Na2CdOTe (space group P4/mmm) was studied in r2SCAN, where its formation energy equals -1.16 eV/atom.
Within PBEsol, ordered Sr₀.₅Ca₀.₅PdSi (space group P4mm, tetragonal) is found to have a formation energy of -0.70 eV/atom.
BaPdSn (space group P63/mmc) was studied in HSE06, where its formation energy equals -0.73 eV/atom.
MgCdHgSe₃ (space group Cm, monoclinic) was studied in PBEsol, where its formation energy equals -0.65 eV/atom.
Within PBEsol, MgMo2S4 (space group Fd-3m) is found to have a formation energy of -0.61 eV/atom.
Within AM05, RbO₂F₂ (space group C2/m, monoclinic) (remark: doubtful: it relaxed to a cell whose proportions differ from the given one's by over 8%) is found to have a formation energy of -1.15 eV/atom.
Hf₃Nb₅Ru₄ (space group I4/mmm, tetragonal) was studied in N12, where its formation energy equals -0.26 eV/atom.
TaPdAl (space group I4mm) was studied in PBEsol, where its formation energy equals -0.55 eV/atom.
NaSnAs (space group P3m1, trigonal) was studied in RPA@r2SCAN, where its formation energy equals -0.40 eV/atom.
Rh2NiCu4 (space group I4/mmm) was studied in SevenNet-0 (machine-learned potential) (remark: doubtful: it relaxed to a cell whose proportions differ from the given one's by over 8%), where its formation energy equals 0.22 eV/atom.
ZnCd₂C₃N₆ (space group C2/m, monoclinic) was studied in PET-OMat-S (machine-learned potential), where its formation energy equals -0.02 eV/atom.
Within HSE06, CaAl (space group Cmcm, orthorhombic) (remark: doubtful: it includes the strain energy of another functional's geometry) is found to have a formation energy of -0.24 eV/atom.
Within PBEsol, La₃GdY₄Bi₄ (space group C2/m, monoclinic) is found to have a formation energy of -0.73 eV/atom.
Ca₂AuGa₃ (space group Cm, monoclinic) was studied in SG4, where its formation energy equals -0.62 eV/atom.
ZrSi₄C₅ (space group P3m1, trigonal) was studied in HSE06 (remark: doubtful: it includes the strain energy of another functional's geometry), where its formation energy equals -0.14 eV/atom.
Within r2SCAN, BaLaAl₂Ge₂ (space group P3̄m1, trigonal) is found to have a formation energy of -0.67 eV/atom.